First-principles data

the gas-phase dissociative ionization e⁻ + CoF(NH2) → Co(NH2) + F⁺ + 2 e⁻ was studied in ωB97M-V//ωB97X-D3(BJ) (remark: not checked against measurements; spin-contaminated), where its thermochemical threshold at 0 K equals 22.74 eV.